LDA gives Hf2Co3NiSi4 [P-4m2, no. 115] an elastic constant C33 of 357.8 GPa, an elastic constant C44 of 118.6 GPa, a largest spin moment on one atom of 0.000 μB, a Poisson's ratio (Hill average) of 0.283, a longitudinal speed of sound in a polycrystal of 6.214 km/s and a transverse speed of sound in a polycrystal of 3.416 km/s.

HSE06 predicts that La4In5S13 [Pbam, no. 55] (remark: doubtful: it includes the strain energy of another functional's geometry) has a formation energy of -1.44 eV/atom.

r²SCAN predicts that PrSeCl [P4/nmm, no. 129] (at the lattice parameters of PrTeCl) has a largest spin moment on one atom of 1.918 μB.

r²SCAN+rVV10 gives AuNiF6 [P3, no. 143] a formation energy of -1.50 eV/atom.

LDA gives Mn5Fe [Cmmm] (remark: doubtful: it includes the strain energy of another functional's geometry) a formation energy of 1.03 eV/atom.

PBE+U predicts that SrMnSn2O7 [Ama2, no. 40] has a volume of 16.2 Å³/atom.

PET-OMat-S (machine-learned potential) predicts that Mn3CoPtNi5 [Pm] has a volume of 12.2 Å³/atom.

HSE06+D3(BJ) gives CdI2-type SnSe2 a calculated band gap of 1.12 eV. When it is measured, the band gap is 1.0 eV.